r2SCAN+rVV10 run on cubic RbH(100) on hexagonal MoSe2(0001) finished: work of separation = 0.279 J/m², shortest distance across = 3.58 Å, interface dipole = -1.03 eV
r2SCAN+rVV10 run on half-Heusler HoNiSb(110) on cubic pyrochlore Ca2Ta2O7(110) finished: work of separation = 0.837 J/m², shortest distance across = 1.98 Å, interface dipole = 1.00 eV
r2SCAN+rVV10 run on orthorhombic AlTaO4(010) on tetragonal CuGaS2(101) finished: work of separation = 0.606 J/m², shortest distance across = 1.99 Å, interface dipole = -1.07 eV
r2SCAN+rVV10 run on cubic Ca3BiN(110) on orthorhombic ScAlN2(010) [wurtzite (10-10)], lattice match 2 finished: work of separation = 1.26 J/m², shortest distance across = 2.47 Å, interface dipole = -0.271 eV